DFT results

r2SCAN gives a dilute boron-for-silicon substitution in Ti2GeSi (space group P2_1/m) an enthalpy of dissolution per solute atom at saturation of 1.34 eV and a volume change of the host lattice of -8.3 Å³ per solute atom.
r2SCAN gives a dilute Fe solute in D019 WCo3 (space group P63/mmc) (remark: it replaces Co) an enthalpy of dissolution per solute atom at saturation of 0.80 eV, a volume change of the host lattice of 1.6 Å³ per solute atom and a magnetic moment of the solute atom of 2.4 μB.
r2SCAN gives an isolated Co impurity in ZrAl8C7 (space group R-3m) (remark: it replaces Al) an enthalpy of dissolution per solute atom at saturation of 2.48 eV, a volume change of the host lattice of -2.0 Å³ per solute atom and a magnetic moment of the solute atom of 1.9 μB.
r2SCAN gives an isolated Cu impurity in SrMg4Sn2 (space group P4_2/mnm) (remark: it replaces Mg) an enthalpy of dissolution per solute atom at saturation of 0.95 eV and a volume change of the host lattice of -14.5 Å³ per solute atom.
r2SCAN gives an isolated Ag impurity in NbP (space group I4_1md) (remark: it replaces Nb) an enthalpy of dissolution per solute atom at saturation of 2.38 eV and a volume change of the host lattice of 4.5 Å³ per solute atom.
r2SCAN predicts that an isolated Al impurity in YbAuIn (space group P-62m) (remark: it replaces In) has an enthalpy of dissolution per solute atom at saturation of 0.14 eV and a volume change of the host lattice of -6.9 Å³ per solute atom.
r2SCAN gives an isolated Mo impurity in NiAs-type PtBi (space group P6_3/mmc) (remark: it replaces Bi) an enthalpy of dissolution per solute atom at saturation of 2.22 eV, a volume change of the host lattice of -9.0 Å³ per solute atom and a magnetic moment of the solute atom of 1.4 μB.
r2SCAN gives an isolated Rh impurity in Fe4Pt (space group I4/m) (remark: it replaces Pt) an enthalpy of dissolution per solute atom at saturation of -0.04 eV, a volume change of the host lattice of -1.1 Å³ per solute atom and a magnetic moment of the solute atom of 1.0 μB.
r2SCAN gives an isolated Co impurity in beta-ZrSi (remark: it replaces Si) an enthalpy of dissolution per solute atom at saturation of 0.59 eV, a volume change of the host lattice of 0.7 Å³ per solute atom and a magnetic moment of the solute atom of 1.3 μB.
r2SCAN gives an isolated P impurity in EuZn2Ge2 (space group P4/nmm) (remark: it replaces Ge) an enthalpy of dissolution per solute atom at saturation of 0.58 eV and a volume change of the host lattice of -2.6 Å³ per solute atom.
r2SCAN gives an isolated Bi impurity in B20 FeGe (space group P2_13) (remark: it replaces Ge) an enthalpy of dissolution per solute atom at saturation of 2.23 eV and a volume change of the host lattice of 16.2 Å³ per solute atom.
r2SCAN predicts that a dilute Cr solute in V3Au2 (space group I4/mmm) (remark: it replaces Au) has an enthalpy of dissolution per solute atom at saturation of 0.57 eV, a volume change of the host lattice of -1.6 Å³ per solute atom and a magnetic moment of the solute atom of 3.6 μB.
r2SCAN gives an isolated Mg impurity in L10 FePt (space group P4/mmm) (remark: it replaces Fe) an enthalpy of dissolution per solute atom at saturation of 0.28 eV and a volume change of the host lattice of 3.1 Å³ per solute atom.
r2SCAN gives a dilute Co solute in CrNiP (space group Pnma) (remark: it replaces Ni) an enthalpy of dissolution per solute atom at saturation of 0.07 eV and a volume change of the host lattice of -2.4 Å³ per solute atom.
r2SCAN predicts that an isolated Cu impurity in SrRuO3 (space group R-3c) (remark: it replaces Ru) has an enthalpy of dissolution per solute atom at saturation of -0.30 eV, a volume change of the host lattice of 2.0 Å³ per solute atom and a magnetic moment of the solute atom of 0.4 μB.
r2SCAN gives a dilute Sr solute in ThSi2-type YSi2 (space group I41/amd) (remark: it replaces Y) an enthalpy of dissolution per solute atom at saturation of 0.11 eV and a volume change of the host lattice of 8.1 Å³ per solute atom.